First-principles data

Within r2SCAN+rVV10, AuTa2Se6 in C2/m is found to have a N(E_F) of 0.31 per eV per atom.
Within r2SCAN meta-GGA, YRh4Zn3 in P4/mmm, No. 123 is found to have a shear modulus G of 66.5 GPa, a modulus of elasticity of 175 GPa, a Poisson's ratio ν of 0.32, a mass density of 9.75 g/cc, a bulk modulus (K) of 161 GPa and a universal anisotropy of 0.20.
Within r2SCAN+rVV10, Tl2InAlTe4 in C2 is found to have an electron occupation of the 6s subshell per thallium atom of 1.9, a barycentre of the filled part of the Tl 6s band referenced to the valence band edge E_v of -4.71 eV, an electron occupation of the 6p subshell per thallium atom of 1.1, an electron occupation of the 5s subshell per indium atom of 1.1, a barycentre of the filled part of the In 5s band referenced to the valence band edge E_v of -5.88 eV and an electron occupation of the 5p subshell per indium atom of 1.7.
Within r2SCAN+U, Ce(SO4)(OH) in P2_1/c, No. 14 is found to have a S quadrupolar coupling constant C_Q (absolute value) of 2.28 MHz and a highest nuclear quadrupole resonance frequency of sulfur of 1.22 MHz.
CdICl2 in P-1 was studied in r2SCAN+rVV10, where its electron effective mass m* (in-plane) equals 0.43 mₑ, its electron effective mass m_n* (density of states) equals 2.4 mₑ, its N_C (300 K) equals 9.6e+19 cm⁻³, its energy of the next conduction band above the lowest one equals 2.40 eV, its effective mass of a hole (m*_h) equals 1.6 mₑ and its in-plane hole mass equals 1.1 mₑ.
C12H16Fe2N4O2S2 in Cc, No. 9 was studied in r2SCAN+rVV10, where its formation energy from the elements equals -0.1 eV/atom.
Within r2SCAN meta-GGA, Zr3FePd12 in P4/mmm is found to have a V/N of 16 Å³/atom.
Within r2SCAN meta-GGA, TiRuRh2 in P4/mmm, No. 123 is found to have a principal EFG component V_zz at the Ti site of 0.39 ×10²¹ V/m², a quadrupole asymmetry parameter for titanium of 0.00, a Ti quadrupolar coupling constant C_Q (absolute value) of 2.30 MHz, a highest nuclear quadrupole resonance frequency of titanium of 0.494 MHz, a principal EFG component V_zz at the Ru site of -0.43 ×10²¹ V/m² and a quadrupole asymmetry parameter for ruthenium of 0.00.